4H-silicon carbide, Be atom occupying a Si lattice site next to an O atom occupying a C lattice site, 4H polytype, charge 0, on the C site with 4 Si at 1.88 to 1.90 Å and the Si site with 4 C at 1.88 to 1.89 Å, atom: Be with 3 C at 1.79 to 1.80 Å, part of the defect by HSE06 ΔSCF on r2SCAN geometries (remark: such values missed their lab check, which had only other elements) => Be 1s core-level binding energy shift relative to substitutional Be on the Si site in charge state -2 1.50 eV